First-principles data

We ran rev-vdW-DF2 on CH2* on Mo(110) at an EtCp precoverage of 2.3 nm⁻² (periodic surface cell of 1.75 square nanometres) and found that its d(C_ads–Mo_surf), shortest is 2.17 Å, its d(H_ads–Mo_surf), shortest is 1.97 Å and its longest C-H bond length in the adsorbate is 1.17 Å.